Simulation summary

- Pd2Pt13Al (P4/mmm), large pair separation: EAM (force field) interaction energy of the pair (negative for attraction) 0.016 eV
- MoSc2CaO6 (R3), point defect H_O (4-fold site), 1 out of 24: r²SCAN net spin moment of the cell 9 μB